clean 4H-SiC (11-20), surface C atom (bonded to 3 Si, and to P of the adsorbate; level with the adsorbate-free surface's top heavy atom) beside reacted PH3 (split into PH2 (on C) and H (on Si)), areal coverage of 0.93 per square nanometer | r2SCAN+rVV10 (remark: other products may be lower) | shortest bond length C-Si 1.87 Å | longest bond length C-Si 1.94 Å | bond length C-P (to the adsorbate) 1.83 Å